Q: What does DFT (PBEsol) give for Y₂CH₂ (I4̄m2)?
A: The wavenumber of the lowest-lying optical phonon at the Brillouin zone centre (negative if imaginary) is 105.4 cm⁻¹.

Task: estimate the DFT (PBEsol) result for NaBaTiBiO₆ (F4̄3m) (under uniaxial strain of -1% in the [001] direction).
Answer: mean atomic volume 13.3 Å^3/atom